Neutral Li at an interstitial site (Liᵢ) in BeB₂C₂ [Pmmn] (40-atom cell) was studied in DFT-r2SCAN, where its largest shift of a host atom equals 0.256 Å. A neutral Zn interstitial in Zn7SSe6 [Imm2] (28-atom cell) was studied in DFT-r2SCAN, where its largest shift of a host atom equals 0.187 Å. Within DFT-r2SCAN, a neutral Ga vacancy defect (v_Ga) in La₂Ga₂Sn [P4/mbm] (30-atom cell) is found to have a largest shift of a host atom of 0.100 Å. A neutral P vacancy defect (v_P) (site 2 of 2) in Sn₃P₄ [R-3m] (28-atom cell) was studied in DFT-r2SCAN, where its largest shift of a host atom equals 1.772 Å. Neutral O at an interstitial site (Oᵢ) in Au₂CuIn₂Sn [R3m] (24-atom cell) was studied in DFT-PBEsol, where its largest shift of a host atom equals 1.171 Å. Within DFT-r2SCAN, neutral O at an interstitial site (Oᵢ) in ZrPd₁₂Bi₃ [P4/mmm] (32-atom cell) is found to have a largest shift of a host atom of 0.337 Å. Within DFT-PBEsol, the neutral N self-interstitial (Nᵢ) in In₃Ga₂N₅ [Cm] (30-atom cell) is found to have a largest shift of a host atom of 0.645 Å. A neutral Pd vacancy defect (v_Pd) (11-fold site) in MnPd₅Si [P4/mmm] (28-atom cell) was studied in DFT-r2SCAN, where its largest shift of a host atom equals 0.084 Å. Neutral O at an interstitial site (Oᵢ) in Cu₂In [Cmcm] (36-atom cell) was studied in DFT-r2SCAN, where its largest shift of a host atom equals 0.246 Å. Within r2SCAN+D3(BJ), neutral Ar at an interstitial site (Arᵢ) in Y₂H₂BrI₃ [P3m1] (32-atom cell) is found to have a largest shift of a host atom of 0.346 Å. Within DFT-r2SCAN, a neutral O vacancy defect (v_O) in double perovskite Ba₂CdTeO₆ (30-atom cell) is found to have a largest shift of a host atom of 0.139 Å. Neutral O at an interstitial site (Oᵢ) in HfNiZn₁₁ [P-1] (26-atom cell) was studied in DFT-r2SCAN, where its largest shift of a host atom equals 0.501 Å.